Simulation summary

At the r²SCAN level, rhombohedral Mg3ZnPt6Si2 [R3m, #160] shows a calculated band gap of 0.00 eV.